Calculations on V_Zr^{0} in O5Y2Zr (space group C2/c) (32-atom cell) with r²SCAN (remark: doubtful: the cell, or its vacuum, may be too small for this result) yield a net magnetic moment of the simulation cell (spin only) of 2 μB and a maximum spin magnetic moment on a single atom of 0.715 μB.